Calculations on Sc₅ZrZn₄ in P4/mmm, No. 123 with r2SCAN yield a colour CIELAB (L*) of 75, a colour CIELAB (a*) of 1, a colour CIELAB (b*) of 1 and a colour CIELAB (C*) of 1. With r2SCAN, we obtain for Li₃ZnGa in P2₁/m, No. 11 a mean Bader basin volume (Li) of 3.8 Å³, a mean Bader basin volume (Zn) of 30.6 Å³ and a mean Bader basin volume (Ga) of 32.5 Å³. Calculations on Ru₂Si in I4/mmm, No. 139 with r2SCAN yield an interband ε2 (3 eV) of 17 and an interband ε2 (5 eV) of 8.6. Calculations on Rb₂Li₃GaO₄ in Ibam, No. 72 with r²SCAN shifted to the HSE06 gap yield a refractive index at long wavelengths of 1.68, an electronic permittivity of 2.83, a refractive index at 589 nm of 1.70, a birefringence at long wavelengths of 0.002, a birefringence at 589 nm of 0.002 and a Abbe number of 46. With r2SCAN, we obtain for La2Zn7Sn in P-4m2 an absorption of a small sphere in water (400 to 700 nm) of 16 μm²/μm³ and an absorption of a small sphere in water (700 to 1350 nm) of 5.9 μm²/μm³. Calculations on Pt₃Bi₂S₂ in C2/m, No. 12 with r2SCAN yield a mean Bader basin volume (Pt) of 20.5 Å³, a mean Bader basin volume (Bi) of 24.9 Å³ and a mean Bader basin volume (S) of 22.1 Å³. With r2SCAN, we obtain for ErCu2PuO2S2 in P4mm a volume of 15.3 Å³ per atom. With r2SCAN, we obtain for the 193Ir Mössbauer spectrum of IrCuGa₃ in C2/m, No. 12 an isomer shift against Ir metal (Ir) of -0.44 mm/s. With r2SCAN, we obtain for Mg8Cu2Zn in Immm a volume of 18.9 Å³ per atom. Calculations on Ni₃Bi₂S₂ in C2/m, No. 12 with r2SCAN yield an electrons per atom (filled shells, S 3p) of 4.6 and a band centre from the Fermi level (filled shells, S 3p) of -4.59 eV. Calculations on Ho₂Be₂SiO₇ in P4̄2₁m, No. 113 with r2SCAN yield a mean Bader basin volume (Ho) of 12.8 Å³, a mean Bader basin volume (Be) of 1.3 Å³, a mean Bader basin volume (Si) of 2.7 Å³ and a mean Bader basin volume (O) of 13.3 Å³. Calculations on MnRu₅Al₆ in Cmmm, No. 65 with r2SCAN yield a plasma frequency of 4.62 eV, a rms Fermi velocity of 5.23 ×10⁵ m/s, a resistivity times mean free path of 12.9 ×10⁻¹⁶ Ω m², a lowest plasma frequency of 3.62 eV, a highest plasma frequency of 5.76 eV and a resistivity times mean free path along best axis of 8.71 ×10⁻¹⁶ Ω m². With r2SCAN, we obtain for La2Ge3Si in Imm2 an elastic constant (C11) of 100 GPa, an elastic constant (C12) of 51.3 GPa, an elastic constant (C13) of 57.5 GPa, an elastic constant (C22) of 95.1 GPa, an elastic constant (C23) of 68.7 GPa and an elastic constant (C33) of 88.3 GPa. Calculations on BaIn3Bi in I4mm with r²SCAN+rVV10 yield a mean Bader basin volume (Ba) of 31.2 Å³, a mean Bader basin volume (In) of 30.2 Å³ and a mean Bader basin volume (Bi) of 40.1 Å³. Calculations on Ba₂CaS₃ in Immm, No. 71 with r²SCAN+rVV10 yield an electron mass (along a) of 0.37 m_e, an electron mass (along c) of 0.41 m_e and an electron mass (along b) of 0.67 m_e. Calculations on LiCa₂CeTe₄ in P2/m, No. 10 with r²SCAN+rVV10 yield a volume of 31.6 Å³ per atom.